First-principles data

| Crystal | Space group | Method | Result |
|---|---|---|---|
| cubic perovskite potassium magnesium fluoride | - | PBE | calculated minimum direct energy gap 7.292 eV |
| Ga2BAs3 | P3m1 | PBE | lowest zone-centre optic mode frequency (negative when imaginary) 55.65 cm-1 |